Simulation summary

Formula  Case  Theory  Remark  Highest harmonic wavenumber of H [cm-1]  Bader charge of H [e]
single H atom trapped in an O vacancy in amorphous InGaZnO₄, cooled at 270 K/ps  q = -1, H–Zn = 1.60 and 1.76 Å, nearest O at 2.64 Å from H  r2SCAN  a learned potential made the glass; this method's wavenumbers just missed their lab check  1583  -0.45
O vacancy holding one H in amorphous In-Zn oxide (In:Zn = 1:2)  charge state -1, H bonded to Zn (1.66 Å) and In (2.06 Å), closest O 2.65 Å away from H  r2SCAN  a learned potential made the glass; this method's wavenumbers just missed their lab check  1462  -0.50